Q: What does r2SCAN+U give for ZnFeF4 (Cmmm)?
A: The slope of Eg versus pressure is 18.2 meV/GPa, the computed V(dE_g/dV) is -2.09 eV, the computed direct band gap deformation potential ∂Eg,dir/∂ln V is -2.03 eV, the d ln M/d ln V is 0.00 and the incompressibility K is 115 GPa.

Task: estimate the r2SCAN result for Y₃Cu₇Al₂ (R3̄m, no. 166).
Answer: principal component of the electric field gradient at the aluminum site -1.40 ×10²¹ V/m², EFG asymmetry parameter η at the Al site 0.00, modulus of the aluminum nuclear quadrupole coupling e²Qq/h 4.95 MHz and highest pure quadrupole resonance frequency of aluminum 1.48 MHz

Task: estimate the r2SCAN+U result for LiCu₂UCl₈ (P1̄, no. 2).
Answer: shortest Cu–Cl bond length 2.25 Å, shortest Li–Cl bond length 2.53 Å and shortest U–Cl bond length 2.58 Å

Task: estimate the r2SCAN+U result for TlFeBr₂F (P4/mmm, no. 123).
Answer: computed band gap Eg 2.06 eV